Task: estimate the hybrid DFT (HSE06) result for Ac2Si2S7 (Pc).
Answer: calculated minimum direct energy gap 3.67 eV and bandgap calculated with spin–orbit coupling (SOC) 3.62 eV

Q: What does r2SCAN+rVV10 give for Sr2BiInS5 (#36)?
A: The shear modulus is 26 GPa and the elastic modulus is 66 GPa.

Q: What does DFT (r2SCAN) give for a BaAl2O(BO3)2(0001) slab (#155)?
A: The VBM depth below vacuum is 3.96 eV.

Task: estimate the r2SCAN+rVV10 result for HgBeO2 (#122).
Answer: mean atomic volume 10.7 A^3/atom

Q: What does DFT (r2SCAN) give for NiZn2 (C2/m)?
A: The bulk modulus K is 139 GPa.

Task: estimate the hybrid DFT (HSE06) result for YCu2ScTe4 (P3m1).
Answer: heat of formation -1.04 eV atom⁻¹

Task: estimate the DFT (r2SCAN) result for Mn8Fe6Si4Bi5 (Cmmm).
Answer: magnetic moment per atom 1.76 μ_B/atom

Q: What does DFT (r2SCAN) give for BaZr12Al2Ge (#63)?
A: The surface energy of the most stable facet and termination is 0.18 J m⁻² and the Φ (lowest-energy face, lowest-energy termination) is 2.13 eV.